Computed values

compound  system  functional  remark  valence band maximum below the vacuum level [eV]
ZrSSe  sheet, two layers, parallel, Se over Se  DFT-LDA  doubtful  5.8
BiSbSe3  sheet, two layers, turned 180°, Se over Sb  r2SCAN+D3(BJ)  doubtful  5.6